DFT results

| formula | symmetry | system | functional | result |
|---|---|---|---|---|
| Hg3Mg5 | P63/mcm, #193 | Zn(Hg) defect, on 1 of 12 sublattice sites | DFT-PBE | lattice parameter a 8.339 Å; unit-cell parameter c 5.827 Å; doped-site bond distance d_avg, averaged over the 11 nearest neighbours 3.011 Å; per-atom volume change ΔV/V_0 -0.902 % |
| Mg2ZnO3 | P-3m1 | - | DFT-PBE | lattice parameter a 3.029 Å; unit-cell parameter c 7.393 Å |
| RhRu | P-6m2, #187 | - | DFT-PBEsol | lattice parameter a 2.693 Å; unit-cell parameter c 4.285 Å; calculated density 12.58 g/cm^3; avg. NN distance r_NN 2.647 Å; shortest interatomic contact 2.647 Å |
| MoTiP2 | Imm2, #44 | As(P) defect (next to 4 Mo and 2 Ti), on 1 of 18 sublattice sites | DFT-r2SCAN | lattice parameter a 3.209 Å; lattice parameter b 3.312 Å; unit-cell parameter c 11.17 Å; doped-site bond distance d_avg, averaged over the 6 nearest neighbours 2.544 Å; per-atom volume change ΔV/V_0 0.650 % |
| BN | P3m1, #156 | Be(B) defect (site 1 of 2), doped with 25% beryllium and biaxially strained by +1% in the (0001) plane | rev-vdW-DF2 | lattice parameter a 2.536 Å; unit-cell parameter c 6.459 Å; doped-site bond distance d_avg, averaged over the 3 nearest neighbours 1.464 Å; per-atom volume change ΔV/V_0 -0.296 % |
| K2BrCl | P4/mmm | - | DFT-r2SCAN | lattice parameter a 5.482 Å; unit-cell parameter c 3.883 Å |
| CdPb3S4 | Pmmm, #47 | - | DFT-PBE | lattice parameter a 4.140 Å; lattice parameter b 5.926 Å; unit-cell parameter c 8.331 Å |
| Al3Co2 | C2/m, #12 | Fe(Co) defect, dopant: Fe, 25% | DFT-PBEsol | lattice parameter a 8.596 Å; lattice parameter b 2.741 Å; unit-cell parameter c 6.467 Å; doped-site bond distance d_avg, averaged over the 12 nearest neighbours 2.581 Å; per-atom volume change ΔV/V_0 -0.095 % |
| MgSiO3 | C2/m, #12 | N(O) defect (site 2 of 3), on 1 of 18 sublattice sites | DFT (LDA) | lattice parameter a 12.38 Å; lattice parameter b 2.878 Å; unit-cell parameter c 5.618 Å; average distance from the impurity site to its closest neighbour 1.687 Å; per-atom volume change ΔV/V_0 1.122 % |
| 6H-SiC | - | N(C) defect (site 2 of 3), dopant: N, 16.7% | DFT-r2SCAN | lattice parameter a 3.076 Å; unit-cell parameter c 14.92 Å; doped-site bond distance d_avg, averaged over the 4 nearest neighbours 1.869 Å; per-atom volume change ΔV/V_0 -1.308 % |
| AlBN2 | P-6m2 | - | rVV10 | lattice parameter a 2.883 Å; calculated density 2.304 g/cm^3; avg. NN distance r_NN 1.664 Å; mean nearest-neighbour (NN) distance of boron for a coordination number of 3 1.664 Å; mean nearest-neighbour (NN) distance of aluminum for a coordination number of 3 1.664 Å |
| InSbSe3 | - | sheet | DFT-PBEsol | lattice parameter a 3.960 Å; lattice parameter b 6.860 Å; geometric thickness (center to center of the outermost atoms) 6.689 Å |
| MgHgZnTe3 | Imm2 | - | DFT-PBEsol | lattice parameter a 4.470 Å; lattice parameter b 4.488 Å; unit-cell parameter c 19.07 Å; calculated density 5.841 g/cm^3; avg. NN distance r_NN 2.720 Å; shortest interatomic contact 2.656 Å |
| CaCsH3 | R-3m, #166 | biaxially strained by -1% in the ordered crystal's own (111) plane | DFT (LDA) | lattice parameter a 6.256 Å; unit-cell parameter c 7.780 Å |
| LiRuN | P63mc | Os substituting for Ru, under +1.6% of biaxial strain in the (0001) plane (on the ordered crystal's own axes), 1 in 8 | DFT-PBEsol | lattice parameter a 3.212 Å; unit-cell parameter c 8.458 Å; doped-site bond distance d_avg, averaged over the 3 nearest neighbours 1.898 Å; per-atom volume change ΔV/V_0 0.221 % |
| PtMo | P-6m2, #187 | (0001) biaxial strain, ε_∥ = -1% | DFT-PBEsol | lattice parameter a 2.751 Å; unit-cell parameter c 4.514 Å |
| In2AlGaSSe3 | P3m1 | - | PBE+D3(BJ) | lattice parameter a 3.832 Å; unit-cell parameter c 16.30 Å; calculated density 4.769 g/cm^3; avg. NN distance r_NN 2.531 Å; mean nearest-neighbour (NN) distance of gallium for a coordination number of 4 2.525 Å; mean nearest-neighbour (NN) distance of aluminum for a coordination number of 4 2.458 Å |
| InGa2AlP4 | Cm | - | DFT-PBE | lattice parameter a 13.16 Å; lattice parameter b 3.966 Å; unit-cell parameter c 6.890 Å; calculated density 3.797 g/cm^3; avg. NN distance r_NN 2.399 Å; cell angle beta (conventional cell) 99.95 deg |
| TiZr2S3Se3 | P3m1, #156 | - | PBE+D3(BJ) | lattice parameter a 3.621 Å; unit-cell parameter c 17.39 Å |
| Ge3Si | Pmn21, #31 | Ga(Si) defect, on 1 of 8 sublattice sites | DFT-PBEsol | lattice parameter a 3.951 Å; lattice parameter b 6.542 Å; unit-cell parameter c 6.825 Å; doped-site bond distance d_avg, averaged over the 4 nearest neighbours 2.424 Å; per-atom volume change ΔV/V_0 0.382 % |
| ReIrLi2O6 | R-3, #148 | Zn(Li) defect, dopant: Zn, 12.5% | DFT-PBE | lattice parameter a 5.155 Å; unit-cell parameter c 13.36 Å; doped-site bond distance d_avg, averaged over the 3 nearest neighbours 1.919 Å; per-atom volume change ΔV/V_0 1.064 % |
| Al3GaIn2N6 | P31m, #157 | - | DFT-PBE | lattice parameter a 5.688 Å; unit-cell parameter c 5.356 Å; calculated density 5.137 g/cm^3; avg. NN distance r_NN 1.953 Å; mean nearest-neighbour (NN) distance of aluminum for a coordination number of 4 1.956 Å |
| PtPdSi | F-43m | As substituting for Si, 1 in 8 | DFT-PBE | lattice parameter a 5.761 Å; doped-site bond distance d_avg, averaged over the 8 nearest neighbours 2.546 Å; per-atom volume change ΔV/V_0 1.393 % |
| NbTa4C5 | R-3m, #166 | Hf(Ta) defect (site 2 of 2), dopant: Hf, 8.33% | DFT (LDA) | lattice parameter a 3.129 Å; unit-cell parameter c 38.34 Å; doped-site bond distance d_avg, averaged over the 6 nearest neighbours 2.239 Å; per-atom volume change ΔV/V_0 0.632 % |